NbVW$_2$ (F$\bar{4}$3m), neutral Nb-on-W antisite defect (Nb$_\text{W}$) (next to 4 V and 4 W), 32-atom host supercell / PBEsol / density of states within about 0.4 eV of the Fermi level 0.873 states/eV per atom
Mg5Zn2In (Fmmm), neutral Zn-on-In antisite, 32-atom cell / MS1 / density of states within about 0.4 eV of the Fermi level 0.375 states/eV per atom
SrAl$_{12}$ (I4/mmm) / MGGAC / density of states within about 0.4 eV of the Fermi level 0.375 states/eV per atom
NbPt12Zn3 (P4/mmm), Co substituting for Pt (site 2 of 5), 1 in 24 / PBEsol / density of states within about 0.4 eV of the Fermi level 0.716 states/eV per atom / spin polarisation near the Fermi level -8.14 % / net spin moment of the cell 2.317 μB / largest spin moment on one atom 1.780 μB
Fe$_3$Co$_4$Ni$_5$ (P2/m), neutral vacancy on the Ni sublattice (VNi) (site 1 of 3), 24-atom host supercell / r2SCAN / density of states within about 0.4 eV of the Fermi level 0.667 states/eV per atom / spin polarisation near the Fermi level -58.80 % / net spin moment of the cell 37.91 μB / largest spin moment on one atom 3.096 μB
Sc$_3$Hf$_2$ZrN$_6$ (C2/m) / HSE06 / density of states within about 0.4 eV of the Fermi level 0.208 states/eV per atom
TiIrCoAl (F$\bar{4}$3m), Pt-for-Ir substitution (PtIr), substitution level 1/8 / BEEF-vdW / density of states within about 0.4 eV of the Fermi level 0.479 states/eV per atom / net spin moment of the cell 8.994 μB / largest spin moment on one atom 1.067 μB
Y$_4$PtAl$_3$ (Pmm2), neutral vacancy on the Y sublattice (VY) (next to 6 Al and 1 Pt), 32-atom host supercell / r2SCAN-L / density of states within about 0.4 eV of the Fermi level 0.823 states/eV per atom
Mg$_2$Pd$_5$P$_2$ (P4/mmm), Li-for-Pd substitution (LiPd) (14-fold site), substitution level 1/20 / r2SCAN / density of states within about 0.4 eV of the Fermi level 0.230 states/eV per atom
Pd$_6$AgAlGa (Fmm2) / SCAN+rVV10 / density of states within about 0.4 eV of the Fermi level 0.350 states/eV per atom / energy of mixing from Pd6AgAl2 and Pd6AgGa2 in the Fmmm structure 1.207 meV/atom
RhPdCuAl (F$\bar{4}$3m) / r2SCAN+SOC / density of states within about 0.4 eV of the Fermi level 0.340 states/eV per atom
Sr$_{10}$Bi$_4$O$_3$ (I4/mmm) / HSE12s / density of states within about 0.4 eV of the Fermi level 0.377 states/eV per atom
A15 Zr$_3$Au, neutral vacancy on the Au sublattice (VAu), 32-atom host supercell / PBEsol / density of states within about 0.4 eV of the Fermi level 1.085 states/eV per atom
Ti5Ta3N4 (P4mm), Cl substituting for N (site 4 of 4), 1 in 16 / PBEsol / density of states within about 0.4 eV of the Fermi level 0.738 states/eV per atom
Nb5Si3 (P63/mcm), Cd substituting for Nb (8-fold site), 1 in 20 / PBEsol / density of states within about 0.4 eV of the Fermi level 0.681 states/eV per atom
BaPdCuGa$_2$ (Cmme), Ni-for-Pd substitution (NiPd), substitution level 1/6 / PBEsol / density of states within about 0.4 eV of the Fermi level 0.559 states/eV per atom